Computed values

the reaction 1/2 [NiCl2]2(g) + 5 SiH2Cl2(g) → NiSi(s) + 4 SiHCl3(g) + 3 H2(g) was studied in RPBE//rev-vdW-DF2 (remark: this method missed its lab check, putting depositions too far uphill), where its electronic energy of reaction equals -3.01 eV, its reaction free energy at 200 °C with each gas at 1 bar equals -3.42 eV, its reaction free energy at 300 °C with each gas at 1 bar equals -3.48 eV and its reaction free energy at 400 °C with each gas at 1 bar equals -3.56 eV. Within RPBE//rev-vdW-DF2, the reaction Nb(CH3)3Cl2(g) + 9/4 SiH3CH3(g) → NbSi2(s) + 1/4 SiCl2(g) + 21/4 CH4(g) + 3/2 HCl(g) (remark: this method missed its lab check, putting depositions too far uphill) is found to have an electronic energy of reaction of -3.80 eV, a reaction free energy at 200 °C with each gas at 1 bar of -5.27 eV, a reaction free energy at 300 °C with each gas at 1 bar of -5.62 eV and a reaction free energy at 400 °C with each gas at 1 bar of -5.97 eV. Within optB88-vdW//rev-vdW-DF2, the reaction 2 Cu(P(CH3)3)(acac)(g) → Cu(s) + Cu(acac)2(g) + 2 P(CH3)3(g) (acac: acetylacetonate) (remark: this method missed its lab check, putting depositions too far uphill) is found to have an electronic energy of reaction of 0.55 eV, a reaction free energy at 200 °C with each gas at 1 bar of -0.06 eV, a reaction free energy at 300 °C with each gas at 1 bar of -0.17 eV and a reaction free energy at 400 °C with each gas at 1 bar of -0.28 eV. Within r2SCAN+rVV10//rev-vdW-DF2, the reaction CoH(PF3)4(g) + 2 SiH3CH3(g) → CoSi2(s) + 4 PF3(g) + 5/2 H2(g) + 2 CH4(g) (remark: this method missed its lab check, putting depositions too far uphill) is found to have an electronic energy of reaction of 0.70 eV, a reaction free energy at 200 °C with each gas at 1 bar of -3.04 eV, a reaction free energy at 300 °C with each gas at 1 bar of -3.77 eV and a reaction free energy at 400 °C with each gas at 1 bar of -4.48 eV. Within rev-vdW-DF2, the reaction Mo(CO)6(g) + NH3(g) → MoN(s) + 6 CO(g) + 3/2 H2(g) (remark: this method missed its lab check, putting depositions too far uphill) is found to have an electronic energy of reaction of 4.78 eV, a reaction free energy at 200 °C with each gas at 1 bar of 0.60 eV, a reaction free energy at 300 °C with each gas at 1 bar of -0.14 eV and a reaction free energy at 400 °C with each gas at 1 bar of -0.87 eV. Within RPBE//rev-vdW-DF2, the reaction Cu(hfac)(cod)(g) + 3/2 [Al(CH3)2Cl]2(g) + 10 H2(g) → CuAl(s) + 2 Al(CH3)3(g) + cod(g) + CH3CCH(g) + C2H4(g) + 3 HCl(g) + 2 H2O(g) + 6 HF(g) (cod: 1,5-cyclooctadiene, hfac: hexafluoroacetylacetonate) (remark: this method missed its lab check, putting depositions too far uphill) is found to have an electronic energy of reaction of 0.24 eV, a reaction free energy at 200 °C with each gas at 1 bar of -2.63 eV, a reaction free energy at 300 °C with each gas at 1 bar of -3.42 eV and a reaction free energy at 400 °C with each gas at 1 bar of -4.19 eV. the reaction Ni(iPr-dad)2(g) + 10 CH3CH(CH3)OH(g) → Ni(s) + 10 CH3C(CH3)O(g) + 4 HCN(g) + 12 CH4(g) (iPr-dad: 1,4-diisopropyl-1,4-diazabutadiene) was studied in RPBE//rev-vdW-DF2 (remark: this method missed its lab check, putting depositions too far uphill), where its electronic energy of reaction equals -0.81 eV, its reaction free energy at 200 °C with each gas at 1 bar equals -14.30 eV, its reaction free energy at 300 °C with each gas at 1 bar equals -16.74 eV and its reaction free energy at 400 °C with each gas at 1 bar equals -19.16 eV. Within r2SCAN+rVV10//rev-vdW-DF2, the reaction Pt(CH3)2(CO)2(g) + 2 (CH3)2NNH2(g) → Pt(s) + 2 CH3NCH2(g) + 2 HCN(g) + 2 CO(g) + 5 H2(g) (remark: this method missed its lab check, putting depositions too far uphill) is found to have an electronic energy of reaction of 5.79 eV, a reaction free energy at 200 °C with each gas at 1 bar of -0.67 eV, a reaction free energy at 300 °C with each gas at 1 bar of -1.74 eV and a reaction free energy at 400 °C with each gas at 1 bar of -2.81 eV.